BaSr2(BO3)2 (C2/m) | DFT (r2SCAN) | E_form: -3.0 eV atom⁻¹